Computed values

GGA-PBEsol gives LiLa<sub>2</sub>CuO<sub>2</sub>S<sub>2</sub> in P-4m2, no. 115 a lattice parameter a of 3.956 Å and a c-axis lattice parameter of 8.422 Å.

GGA-PBEsol predicts that the point defect V<sub>Pd</sub><sup>×</sup> (site 2 of 5) in Y<sub>3</sub>TaPd<sub>12</sub> in P4/mmm, no. 123 (32-atom cell, from the pure elements) has an E<sub>f</sub> of 2.3 eV.

SOGGA11 predicts that Pt<sub>6</sub>Cu<sub>3</sub>NiAl<sub>6</sub> in I4mm, no. 107 (remark: doubtful: it includes the strain energy of another functional's geometry) has a mixing enthalpy with respect to P4mm Pt<sub>3</sub>Cu<sub>2</sub>Al<sub>3</sub> and P4mm Pt<sub>3</sub>Ni<sub>2</sub>Al<sub>3</sub> of -14.44 meV per atom.

mBEEF predicts that Sr<sub>2</sub>V<sub>2</sub>O<sub>7</sub> in C2/m, no. 12 (remark: doubtful: it includes the strain energy of another functional's geometry) has an E<sub>form</sub> of -3.0 eV per atom.

HSEsol predicts that the (100) surface plane of Sc<sub>2</sub>HfGe<sub>2</sub> in P4/mbm, no. 127 (7.1 Å film) has an electronic DOS in a window of about ±0.2 eV centered on the Fermi energy of 0.908 states/eV per atom.

r²SCAN gives the point defect V<sub>Ce</sub><sup>×</sup> in CeRh<sub>3</sub>B<sub>2</sub> in P6/mmm, no. 191 (36-atom cell, from the pure elements) (remark: doubtful) an E<sub>f</sub> of 3.1 eV.

r2SCAN+D3(BJ) predicts that the point defect Ti<sub>In</sub> (site 2 of 2) in In<sub>3</sub>Te<sub>4</sub> in R-3m, no. 166 (1 in 12) has a lattice parameter a of 4.270 Å, a c-axis lattice parameter of 40.70 Å, a ⟨d<sub>NN</sub>⟩ (dopant site, 6-fold coordination) of 2.848 Å and a per-atom volume change ΔV/V<sub>0</sub> of -1.023 %.

HSE predicts that cubic CaZrF<sub>6</sub> has a cell volume per atom of 20 Å^3/atom.

HSE predicts that the point defect Kr<sub>i</sub><sup>×</sup> in Ir<sub>2</sub>Al<sub>3</sub> in P-3m1, no. 164 (45-atom cell, Al-rich) (remark: doubtful: it includes the strain energy of another functional's geometry) has an E<sub>f</sub> of 3.7 eV.

r2SCAN+rVV10 predicts that ZrHg in P4/mmm, no. 123 has an electronic DOS in a window of about ±0.4 eV centered on the Fermi energy of 0.894 states/eV per atom.

HSE gives the (010) surface plane of LaNiO<sub>3</sub> in C2/c, no. 15 (5.4 Å film) (remark: doubtful: it includes the strain energy of another functional's geometry) a surface formation energy of 0.9 J m-2.

HISS gives a (11-20) slab of SrCuAs (about 8 Å thick (on the ordered crystal's own axes), with P for the outermost As) an IP of 3.5 eV.

LDA gives the (10-10) surface plane of Au<sub>5</sub>CuSn<sub>6</sub> in P-31m, no. 162 (6.4 Å film) a work function of 4.6 eV.

HSE predicts that the point defect S<sub>O</sub> (site 4 of 4) in SrAl<sub>4</sub>O<sub>7</sub> in C2/c, no. 15 (1 in 14) has a lattice parameter a of 13.38 Å, a unit cell dimension b of 9.098 Å, a c-axis lattice parameter of 5.621 Å, a ⟨d<sub>NN</sub>⟩ (dopant site, 3-fold coordination) of 2.261 Å and a per-atom volume change ΔV/V<sub>0</sub> of 3.968 %.

r²SCAN predicts that the (010) surface plane of CdZn<sub>4</sub>Se<sub>4</sub>Te in Imm2, no. 44 (8.2 Å film) has a surface formation energy of 0.4 J m-2.

LDA gives the (11-20) surface of Mg2SeTe in P3m1 (13.2 Å film) a calculated smallest valence-to-conduction band gap at the same k-point of 2.146 eV.

LDA gives the (110) surface plane of ZnO in I4/m, no. 87 (11.6 Å film) an IP of 6.1 eV. In the lab, ZnO (P63mc) shows an ionisation energy of 8 eV (approximate).

r²SCAN gives the point defect Mn<sub>Ti</sub> in Ti<sub>2</sub>NbSi<sub>2</sub> in P4/mbm, no. 127 (1 in 12) a ΔE<sub>sub</sub> of 1.7 eV.

vdW-DF predicts that Pt substituting for Ni in PdNiGe in P4/nmm (1 in 8) (remark: doubtful: it includes the strain energy of another functional's geometry) has a ΔE<sub>sub</sub> of 0.0 eV.

PET-MAD-S 1.6 (machine-learned potential) gives the point defect In<sub>Sn</sub> (site 1 of 3) in Sr<sub>2</sub>Cu<sub>3</sub>ZnSn<sub>4</sub> in C222, no. 21 (1 in 12) a ΔE<sub>sub</sub> of 0.0 eV.

PBEsol+U predicts that fluorite AmO<sub>2</sub> (remark: doubtful) has an electronic DOS in a window of about ±0.4 eV centered on the Fermi energy of 0.534 states/eV per atom and a spin polarization near the Fermi level of 99.99 %.

HSE06+D3 gives a sheet of RhTeBr in P21/m (1 layer) a CBM depth below vacuum of 5.2 eV.

GGA-PBEsol gives the (010) surface plane of ScBiS<sub>2</sub> in C2/c, no. 15 (7.3 Å film) a surface formation energy of 0.5 J m-2.

HSE12 gives the (100) surface plane of Nb<sub>6</sub>WPd in I4/mmm, no. 139 (11.4 Å film) a work function of 4.3 eV.